Computed values

1. Ag2AlY4Zn (10-10) (space group R-3m, No. 166), film thickness 4.4 Å: r2SCAN+SOC E_vac − E_F 3.21 eV